r²SCAN ΔSCF gives a complex of a silicon-on-hafnium substitution and a titanium-on-hafnium substitution in m-hafnium oxide (charge 0, atom: Ti with 6 O at 1.83 to 2.28 Å, part of the defect) (remark: such values missed their lab check, which had only other elements) a Ti 2p BE shift referenced to the titanium-on-hafnium defect with charge 0 of -0.15 eV, an initial-state contribution to the Ti 2p core-level shift relative to substitutional Ti on the Hf site in charge state 0 of -0.23 eV and a final-state contribution to the Ti 2p core-level shift relative to Ti on the Hf site in charge state 0 of 0.08 eV.
r²SCAN ΔSCF predicts that a complex of a chlorine-on-carbon substitution and a titanium-on-silicon substitution in 4H-silicon carbide (P6_3mc) (4H polytype, charge +3, on the C site with 4 Si at 1.89 Å and the Si site with 4 C at 1.88 to 1.89 Å, atom: Ti with 4 C at 1.96 to 2.18 Å, 1 Cl at 2.53 Å and 3 Si at 2.59 Å, part of the defect) (remark: such values missed their lab check, which had only other elements) has a Ti 2p BE shift referenced to the titanium-on-silicon defect with charge 0 of 1.00 eV, an initial-state contribution to the Ti 2p core-level shift relative to substitutional Ti on the Si site in charge state 0 of 1.06 eV and a final-state contribution to the Ti 2p core-level shift relative to Ti on the Si site in charge state 0 of -0.06 eV.